Simulation summary

the reaction SiH3Cl* → SiH2Cl* + H* on Si-terminated MnP-type RhSi(011) (axes b < a < c) precovered with 15.2 F per nm², 1.58 nm² cell
functional: optB88-vdW//rev-vdW-DF2
remark: the same calculation in rev-vdW-DF2 missed its lab check on clean surfaces' barriers; the layer has a lower arrangement that the search missed; the surface itself rearranges; counts from the reactant's rearranged layer; the top may be too high, as its layer is in a higher form than the reactant's; may include a further rebuilding of the surface; the layer is metastable; a lower path, on which other bonds change too, may exist; only an estimate, as no saddle converged; a reactant or product has no intact minimum
E_TS − E(gas-phase reactant): 1.74 eV

α-alumina in #167, La incorporated on the Al sublattice (La(Al)), in its lowest form at each charge
functional: HSE06
remark: the supercell may bias an open shell's anisotropy; not checked against measurements
thermodynamic transition level ε(+2/+1) relative to the valence band maximum at a hydrostatic volumetric strain of -1.5%: 0.326 eV
thermodynamic transition level ε(+2/+1) relative to the valence band maximum at a hydrostatic volumetric strain of +1.5%: 0.399 eV
thermodynamic transition level ε(+2/+1) relative to the valence band maximum under -2% biaxial strain in the (001) plane: 0.350 eV
thermodynamic transition level ε(+2/+1) relative to the valence band maximum under +2% biaxial strain in the (001) plane: 0.203 eV
defect level E(+2/+1) − E_v in the most stable orientation, uniaxially stressed along [100] to -1% strain: 0.368 eV
defect level E(+2/+1) − E_v in the most stable orientation, uniaxially stressed along [100] to +1% strain: 0.320 eV

cubic yttrium oxide, Bi incorporated on the Y sublattice (Bi(Y)), on the Y site with 6 O neighbours at a mean 2.28 Å, net spin 1 μB at charge -1 and 0 μB at charge -2, in a metastable form at charge -1
functional: HISS
remark: one charge is never the lowest (negative U); the host also self-traps holes; such values missed their lab check
classical (Franck-Condon) emission energy for radiative hole capture at charge -2: 3.85 eV
vertical hole photoionization energy of the defect in charge state -1: 6.29 eV

ZnF2(110) surface with one added formula unit of ZnF2, ligand transfer F* + SiHCl(CH3)2 → Cl* + SiHF(CH3)2, which hands Cl to the added Zn atom (originally bonded to 5 F), 1.65 nm² cell
functional: rev-vdW-DF2//r2SCAN+rVV10
remark: r2SCAN+rVV10 missed its lab check on barriers
activation energy from the adsorbed state: 0.54 eV
energy of the TS referenced to the separated reactants: -0.44 eV
reverse activation energy from the adsorbed products: 0.97 eV